Simulation summary

1. monoclinic ZrO2, Rh substitutional on Zr, charge +1, spin 1, about C1 symmetry, nucleus: O with 1 Rh at 2.03 Å and 3 Zr at 2.19 to 2.32 Å, 2.03 Å from the atom with the most spin: PBEsol on HSE06 geometries isotropic ¹⁷O hyperfine coupling a 0.45 MHz, axial ¹⁷O hyperfine coupling b (A∥ = a + 2b) 2.82 MHz, quadrupole coupling eQVzz/h of ¹⁷O -3.74 MHz, net spin on the atom (in its Voronoi cell) 0.060 electrons
2. HfO2 in Pca21, N substitutional on O next to an Al substitutional on Hf, charge +3, spin 1/2, on the O site with 3 Hf at a mean 2.10 Å, about C1 symmetry, nucleus: O with 1 N at 1.32 Å and 2 Hf at 2.16 to 2.52 Å, 1.32 Å from the atom with the most spin: DD-PBE0 on HSE06 geometries (remark: the electron may be partly the host's own) isotropic ¹⁷O hyperfine coupling a -21.4 MHz, axial ¹⁷O hyperfine coupling b (A∥ = a + 2b) -41.1 MHz, quadrupole coupling eQVzz/h of ¹⁷O -11.5 MHz, net spin on the atom (in its Voronoi cell) 0.227 electrons
3. corundum (Al2O3), Cu interstitial next to a La substitutional on Al, charge 0, spin 1/2, about C1 symmetry, nucleus: O with 3 Al at 1.78 to 1.92 Å and 1 Cu at 1.95 Å, 1.95 Å from the atom with the most spin: PBEsol on HSE06 geometries (remark: this charge is never the stable one) isotropic ¹⁷O hyperfine coupling a -160 MHz, axial ¹⁷O hyperfine coupling b (A∥ = a + 2b) -20.9 MHz, quadrupole coupling eQVzz/h of ¹⁷O 1.85 MHz, net spin on the atom (in its Voronoi cell) 0.138 electrons